DFT results

the Zr-Ta-Nb compound Zr₃TaNb₈ in R3m (lattice parameters set to Zr₃TaCr₈ values) was studied in HSE06 hybrid DFT, where its computed energy band gap equals 0.0 eV.

CuAlOSe in P4/nmm (0.5 GPa) was studied in DFT-LDA, where its computed energy band gap equals 0.0 eV.

Ag₂CuSnTe₄ (silver copper tin telluride) in C2 was studied in PET-OMat-S (machine-learned potential), where its E − E(I4̄2m ordering) equals -7.829 meV atom⁻¹.

Within r2SCAN meta-GGA, CmPt₂ in Fd3̄m (-1% strain applied along the [111] axis) is found to have a mean density of states in a window of roughly ±0.2 eV centred on E_F of 0.388 states/eV per atom, a spin polarization near E_F of 21.65 % and a highest spin moment of any atom of 6.585 μB.